In the lab, NbBr5 (phase not stated) shows a formation enthalpy of -556.2 kJ/mol (298 K). Calculations on NbBr5 [P-1] with AM05 (remark: it relaxed far from the starting structure) yield a formation energy from the elements of -0.9 eV per atom. In experiments on AgBr (Fm-3m), the formation enthalpy is -23.78 kcal/mol (298.15 K). With PET-MAD (a learned potential that was trained on r²SCAN), at its own relaxed structure and not DFT's, we obtain for rock-salt AgBr [Fm-3m] a formation energy from the elements of -0.4 eV per atom.